perovskite cadmium titanate (space group #62)
functional: DFT-r2SCAN
remark: doubtful: it includes the strain energy of another functional's geometry
energy relative to the Imma structure: -12.16 meV/atom

LaTiNO2 (space group #24)
functional: DFT-PBEsol
energy relative to the Imma structure: -49.15 meV/atom